Simulation summary

hybrid DFT (HSE06) gives MgCd2Hg2Te5 in R3m a calculated band gap of 0.85 eV.